Q: What does r2SCAN+rVV10//rev-vdW-DF2 give for the reaction Ni(tmeda)Cl2(g) + 2 Al(C2H5)3(g) → Ni(s) + 2 Al(C2H5)2Cl(g) + tmeda(g) + C2H4(g) + C2H6(g) (tmeda: tetramethylethylenediamine) (remark: this method missed its lab check, putting depositions too far uphill)?
A: The reaction free energy at 200 °C with each gas at 1 bar is -2.50 eV, the reaction free energy at 300 °C with each gas at 1 bar is -2.81 eV and the reaction free energy at 400 °C with each gas at 1 bar is -3.10 eV.